First-principles data

crystal & system & theory & remark & energy of adsorption before reaction (negative = favourable) [eV] \\
\hline
F-terminated α-cristobalite SiO$_2$(101) (4.9 F nm⁻²) & etch step (*O)3SiF + H(g) → (*O)2SiHF + *O• (H• breaking the Si-O back bond, from the Si side), cell area 1.63 nm² & RPBE//r²SCAN+rVV10 & not checked against measurements & 0.08 \\